Calculated properties

Within r2SCAN+rVV10 on rev-vdW-DF2 geometries, an ordered monolayer of the sulfonic acid C6H6O3S (R-SO3H → RSO3* + ½ H2, R = phenyl) on bare Ta(110) surface (remark: not checked against measurements; a small difference, which magnifies errors; at one density or more, a packing with broken molecules is lower, so the layer may not last) is found to have a differential reaction energy per molecule from 4.35 to 5.21 molecules/nm² (negative = favorable) of -0.3 eV.
Within PBEsol, the band of the symmetric Mo-C stretch of CH2 bonded to two Mo and O (mixed with the skeletal bend at O bonded to C and two Mo; skeletal bend at Mo bonded to C and 10 Mo; one mode per cell) at the reacting site after the step OMe* → H2C=O* + H* (earlier: OMe is adsorbed alone) on clean Mo(110) surface (1.1 nm² cell) (remark: the product may have lower forms) is found to have an average bond length for the stretching mode of 2.270 angstrom.
Within CCSD(T)//ωB97X-D3(BJ), the gas-phase ion-pair formation e⁻ + HfF3(NMe2) → HfF3⁻ + NMe2⁺ (rearranged) + e⁻ (remark: not checked against measurements) is found to have a reaction threshold energy from thermochemistry at 0 K of 8.57 eV.
Within rev-vdW-DF2, the reaction SiH2I2* → SiH2I* + I* on Co/Si-terminated CoSi(100) precovered with 0.6 iPr-dad per nm² (1.56 nm² cell, iPr-dad: 1,4-diisopropyl-1,4-diazabutadiene) is found to have a Si-I separation at the saddle point for the dissociating bond of 3.60 angstrom, an imaginary frequency of the transition state (magnitude, rigid slab) of 69 cm^-1, a net Bader charge of the adsorbate at the transition state of -0.23 e and a ΔE_ZPE‡ for the forward reaction of -0.03 eV.
The reaction Sn-O + H2O → Sn-OH + H-O of one molecule with one Sn-O bond in a-ZnSnO3 (at one 2.03 Å bond picked as typical, with the attacked Sn bonded to 6 O, and the leaving O to 1 Zn and 2 Sn at angles of 106° and 128° to the bond) was studied in PBE0-D3(BJ) on r2SCAN+rVV10 geometries (remark: the same calculation in r2SCAN+rVV10 missed its lab check on reaction energies; a learned potential made the glass; other bonds change too; the search is unsure in glasses with a metal; the molecule falls apart with no barrier; the attacked bond doesn't fully break), where its Δ_rE relative to the infinitely separated molecule and glass, negative if exoergic equals 0.93 eV.
Ni solute at the fcc Rh Σ7 (321)[-111] STGB (substituting for Rh, 3.7 solute atoms per nm²) was studied in r2SCAN + Landauer transport (remark: this method missed its lab check on pure metals' clean boundaries; what a magnetic solute adds depends strongly on the functional; the functionals differ on the solute's moment; may not be converged), where its RA_↑ equals 0.883 fΩ m² and its spin-down specific resistance equals 0.962 fΩ m².
The reaction O-WF5* + N2H4 → O-WF4(NHNH2)* + HF (co-reactant's ligand exchange; following O-H* + WF6 → O-WF5* + HF; the grafted W is bonded to one O of the surface) on α-cristobalite SiO2(101) with 4.9 single Si-OH groups per nm² (1.63 nm² cell) was studied in transition-state theory on RPBE//r2SCAN+rVV10 (remark: r2SCAN+rVV10 missed its lab check on barriers; a higher saddle may lie on the way; a lower path may exist), where its log10 r (r in s⁻¹ per free site), from the gas phase at 1 Torr and 100 °C equals -27.0, its log10 r (r in s⁻¹ per free site), from the gas phase at 1 Torr and 200 °C equals -21.8, its log10 r (r in s⁻¹ per free site), from the gas phase at 1 Torr and 300 °C equals -18.4 and its log10 r (r in s⁻¹ per free site), from the gas phase at 1 Torr and 400 °C equals -15.9.
H transfer to the surface (SiH2Cl2* → SiHCl2* + H*) on the Si-terminated Mo3Si(110) slab with a preadsorbed F layer of 14.8 atoms nm⁻² (1.35 nm² cell) was studied in harmonic transition-state theory on r2SCAN+rVV10//rev-vdW-DF2 (remark: the same calculation in rev-vdW-DF2 missed its lab check on clean surfaces' barriers; the surface itself rearranges; the layer rearranges into a lower form than its reference; it may split as it lands; the layer has a lower arrangement that the search missed; counts from the reactant's rearranged layer; may include a further rebuilding of the surface), where its log10 k_fwd (s⁻¹) at 200 °C equals -2.3, its log10 k_fwd (s⁻¹) at 300 °C equals 0.1 and its log10 k_fwd (s⁻¹) at 400 °C equals 1.8.
Within r2SCAN+rVV10, a shorted capacitor of wurtzite Ga0.67Sc0.33N (0001) between Al-ended RuAl(001) electrodes (8 cation planes thick, ordered alloy with zigzag chains of the rarer cation, CsCl-type RuAl strained to fit the film, abrupt single-domain model, planes counted from the interface that the polarization points away from) (remark: not checked against measurements) is found to have an out-of-plane polar displacement of cations relative to anions in cation layer 7 of 0.57 angstrom and an out-of-plane polar displacement of cations relative to anions in cation layer 8 of 0.60 angstrom.
Within harmonic transition-state theory on RPBE//rev-vdW-DF2, the elementary reaction SiH3CH3* → SiH2CH3* + H* on the Si-terminated (111) surface of C54-phase TiSi2 at a preadsorbed F coverage of 15.4 nm⁻² (1.36 nm² cell) (remark: the layer has a lower arrangement that the search missed; the surface itself rearranges; counts from the reactant's rearranged layer; the top may be too high, as its layer is in a higher form than the reactant's; may include a further rebuilding of the surface) is found to have a common logarithm of the reaction probability per surface collision from the gas phase at 300 °C, layer blocking not included of -31.3.
Within r2SCAN on r2SCAN+rVV10 geometries, the reaction Al-O + HCl → Al-Cl + H-O of one molecule with one Al-O bond in amorphous HfAl2O5 (at one 1.68 Å bond picked as typical, with the attacked Al bonded to 4 O, and the leaving O to 2 Al at an angle of 139° to the bond) (remark: the same calculation in r2SCAN+rVV10 missed its lab check on reaction energies; a learned potential made the glass; other bonds change too; the search is unsure in glasses with a metal; the molecule falls apart with no barrier; the attacked bond doesn't fully break) is found to have a Δ_rE relative to the infinitely separated molecule and glass, negative if exoergic of 1.88 eV.
the first intermediate in the aqueous cleavage of the Ge-Ge bond of Ge(GeH3)2(OH)-GeH3 (a cluster model of germanium) by water (helped by NH3) (3 further explicit waters, etchant at 1 mol/L, associative path; at this point: adduct) was studied in B3LYP-D4/C-PCM, where its germanium–germanium separation along the bond to the leaving group equals 2.445 angstrom.
Mn on the Mo site at the tetragonal MoSi2(110)/Si-terminated 3C-SiC(111) coincidence interface (one solute atom per 0.71 nm², matched at 4:9 surface cells, rotated by 0.1°, SiC strained by -2% and -2.3%) was studied in r2SCAN (remark: not checked against measurements; an idealized interface, with no sites tried inside the SiC; includes a transfer of charge that parted faces wouldn't have), where its free-surface segregation energy E_seg^FS (solute on the SiC fracture surface, referenced to a substitutional site in bulk MoSi2, negative if bound) equals 0.17 eV.
Within r2SCAN on HSE06 geometries, the Nb_Hf-N_i complex in baddeleyite-type hafnium oxide (charge +1, spin 1/2, about C1 symmetry, nucleus: Nb with 7 O at 1.98 to 2.29 Å and 1 N at 2.09 Å, part of the defect, 2.09 Å from the atom with the most spin) (remark: transition-metal guests' couplings missed their lab check; this charge is never the stable one; in a test radical the isotropic part was over 25% off the all-electron value) is found to have an A_iso(⁹³Nb) of -27.9 MHz and a dipolar ⁹³Nb hyperfine coupling T (A∥ = A_iso + 2T) of 2.50 MHz.
Within HSE06 ΔSCF on r2SCAN+rVV10 geometries, a surface Si atom (bonded to F and 2 N, and to O of the adsorbate; 1.1 Å below the adsorbate-free surface's top heavy atom) beside adsorbed atomic O on β-Si3N4(0001) with 6.0 F and 6.0 NH per nm² (coverage 0.67 per nm²) (remark: its lab check passed, but had no case like this; a bond of the surface opens) is found to have a Si 2p3/2 binding energy (referenced to the vacuum level of the adsorbate-free surface, calibrated to one measured line) of 107.80 eV and a binding energy offset of the silicon 2p3/2 photoemission peak from the substrate's own peak of 0.94 eV.
Within HSE06, a Zn_i center in sinoite (disilicon dinitride oxide) (in the lowest form on its migration path) (remark: not checked against measurements) is found to have a relaxation volume for q = +2, E_F at the VBM of -13.7 Å³ and an Ω_rel for q = +2 with E_F at the conduction-band minimum of 4.8 Å³.
The O_N-H_i complex in w-aluminum nitride (net spin 1 μB at charge +1 and 0 μB at charge 0) was studied in r2SCAN + one-dimensional multiphonon theory with HSE06 coupling (remark: one charge is never the lowest (negative U); such values missed their lab check badly, and real capture can be far faster), where its hole trapping cross-section at 300 K, direct multiphonon mechanism, trap charge 0 before capture equals 2.6e-15 cm².
a single Mg atom adsorbed on clean TiN(100) (unreacted with the surface) was studied in r2SCAN+rVV10 (remark: this method missed its lab check), where its binding energy relative to the free atom (positive = bound) equals 0.83 eV.
Within RPBE, dimolybdenum carbide (Mo2C) (Pbcn) (ζ-Fe2N-type structure, axes a < c < b, in shear on (100) along [001], other stresses relaxed) is found to have a shear force per unit deformed area at 17.5% shear strain of 20.2 GPa and a shear force per unit deformed area at 21% shear strain of 19.6 GPa.
Within HSE06 on r2SCAN geometries, an O atom (bonded to 4 In at 2.09 to 2.18 Å) in amorphous In-Zn oxide (In:Zn = 5:1) (defect-free, quenched sample 3) (remark: such values missed their lab check; a learned potential made the glass) is found to have an electric quadrupole coupling constant C_Q of the O-17 nucleus of 2.19 MHz.
Within r2SCAN, a Fe_i center in zinc-blende boron nitride (in the lowest form on its migration path) (remark: a rival form or path lies close; not checked against measurements) is found to have a lowest eigenvalue of the elastic dipole tensor in charge state 0 (positive for lattice expansion) of 25.3 eV, a P_2 (q = 0), elastic dipole tensor eigenvalue with P_1 ≤ P_2 ≤ P_3 (positive for expansion) of 48.1 eV and a largest eigenvalue of the defect force-dipole tensor at charge 0 (positive when the defect expands the lattice) of 48.1 eV.
Within HISS, self-trapped holes (a peroxide at charge +2) in amorphous Ga-Zn oxide (Ga:Zn = 1:1) (on atoms within a few Å of an O site at the top of the valence band, originally bonded to Ga at 1.99 Å, Zn at 2.00 Å, Zn at 2.04 Å, Ga at 2.05 Å, Fermi level at the conduction band minimum, against the perfect film) (remark: a learned potential made the glass; not checked against measurements, and a related check on crystals missed; one site in one model) is found to have a formation energy in charge state +2 of 5.14 eV.
an orthorhombic (Pca2_1) Hf0.5Zr0.5O2(001) ferroelectric capacitor with N-terminated TiN(111) electrodes at zero bias (8 cation planes thick, ordered alloy, rock-salt TiN strained to fit the film, abrupt single-domain model, polarization counted from cubic fluorite, with 1/2 O removed for each outermost cation at its top interface, polarized toward the top interface) was studied in RPBE on r2SCAN+rVV10 geometries (remark: not checked against measurements; an electrode reconstructed; an electrode reconstructed in the reference capacitor; includes any change in the interface's reconstruction), where its O extraction energy from the stoichiometric interface (μ_O from O2 at 0 K, no correction applied) equals 1.62 eV per O removed.
Within RPBE on r2SCAN geometries, Nb_Ti substitutional defect in amorphous Ti38B25N37 (mean over sites) (remark: not checked against measurements; a learned potential made the glass; sites were chosen for an easy hop of the host's atom) is found to have an impurity–vacancy binding energy with a neighboring V_Ti (positive values mean attraction) of -0.02 eV.
An O atom (bonded to 2 In and 2 Zn; 3.69 Å from the defect) at an O vacancy (charge +2; the missing O was bonded to 1 In, 2 Ga and 1 Zn; nearest metals Zn at 2.2 Å, Ga at 2.3 Å, Ga at 2.4 Å, In at 2.5 Å and Zn at 3.4 Å) in amorphous phase of In-Ga-Zn-O with 3:1:2 cation stoichiometry was studied in HSE06 on r2SCAN geometries (remark: such values missed their lab check; a learned potential made the glass), where its electric quadrupole coupling constant C_Q of the O-17 nucleus equals -3.12 MHz.
Within binary-encounter-Bethe (BEB) theory on G0W0 levels//ωB97X-D3(BJ), gaseous InMe3(C2H4) (name: (ethylene)trimethylindium) (remark: not checked against measurements) is found to have a total electron-impact ionization cross section at 10 eV of 0.366 Å², a total electron-impact ionization cross section at 12 eV of 1.20 Å², a total electron-impact ionization cross section at 15 eV of 3.39 Å², a total electron-impact ionization cross section at 20 eV of 7.92 Å², a total electron-impact ionization cross section at 30 eV of 14.4 Å² and a total electron-impact ionization cross section at 50 eV of 19.5 Å².
A Zn atom (neighbours O at 1.91, 2.03 and 2.05 Å; H at 1.67 Å; nearest metal Zn at 2.84 Å; 1.67 Å from the defect) at interstitial H (charge -1; as H on metal; nearest metals Zn at 1.7 Å, In at 2.1 Å, In at 3.0 Å, Zn at 3.3 Å and In at 3.9 Å) in amorphous InZnO_x (In/Zn = 2/1) was studied in LAK ΔSCF on r2SCAN geometries (remark: not checked against measurements; a learned potential made the glass; usually not the lowest form at this charge; without the cell's charged background, about 0.2 eV higher per unit of positive charge), where its Zn 2p core-level binding energy shift relative to the Zn average in the defect-free film equals -0.09 eV.
Within rev-vdW-DF2, the reaction Hf(N(CH3)2)2CpN* + H* → Hf(N(CH3)2)CpN* + HN(CH3)2* on Hf/N-terminated HfN(100) (remark: this method puts whole depositions too far uphill) is found to have a ΔE_rxn (species adsorbed separately) of 0.23 eV.
the aqueous cleavage of the Si-Si bond of SiH2(NH2)-SiH3 (a cluster model of silicon-rich nitride) by OH⁻ (3 further explicit waters, etchant at 1 mol/L, associative path) was studied in ωB97M-V/SMD//B3LYP-D4 (remark: this method missed its lab check), where its free energy of the pre-reaction complex with respect to the isolated reactants at 25 °C equals 28.1 kJ/mol, its Gibbs free energy difference ΔG at 25 °C of transition state 1 (Si-O formation accompanied by H transfer) with respect to the sum of the isolated reactants equals 37.8 kJ/mol, its free-energy difference at 25 °C (first intermediate, an adduct, minus separated reactants) equals 15.7 kJ/mol, its G(TS2) − G(separated reactants) for the Si–Si bond-breaking step at 25 °C equals 22.3 kJ/mol, its G(INT2) − G(separated reactants) at 25 °C (bond broken, new group on the center) equals -4.5 kJ/mol and its relative Gibbs energy of the third transition state (hydrogen transfer, 25 °C, separated reactants = 0) equals 2.5 kJ/mol.
A Ga atom (bonded to 4 O; to 5 O without the defect; 3.38 Å from the defect) at an O vacancy holding one H (charge -1; as H on metal; the missing O was bonded to 1 In, 1 Ga and 1 Zn; nearest metals Zn at 1.9 Å, Ga at 1.9 Å, In at 2.2 Å, Ga at 3.2 Å and In at 3.7 Å) in amorphous In-Ga-Zn oxide (In:Ga:Zn = 3:2:1) was studied in LAK on r2SCAN geometries (remark: such values missed their lab check; a learned potential made the glass; metals trap two of the electrons, and in HSE06 such forms are almost never as stable as charge +1), where its ⁷¹Ga quadrupole coupling C_Q (eQV_zz/h) equals 22.3 MHz.
Within ωB97M-V//ωB97X-D3(BJ), the homogeneous gas-phase silylation step ReCl5 + SiH4 → Re(SiH3)Cl4 + HCl is found to have a κ_Eckart (highest TS, 100 °C) of 1.5, a κ_Eckart (highest TS, 200 °C) of 1.3, a κ_Eckart (highest TS, 300 °C) of 1.2 and a κ_Eckart (highest TS, 400 °C) of 1.1.
Within LDA on r2SCAN+rVV10 geometries, a shorted capacitor of wurtzite Al0.67Sc0.33N (0001) between Ru(0001) electrodes (8 cation planes thick, ordered alloy with zigzag chains of the rarer cation, hcp Ru strained to fit the film, abrupt single-domain model, with 2/3 N added for each outermost cation at its top interface, at the bottom electrode) (remark: the same calculation in r2SCAN+rVV10 missed its lab check; includes any change in the interface's bonding) is found to have an electron barrier change ΔΦ_n upon polarization switching (away from the electrode minus toward it) of -0.17 eV.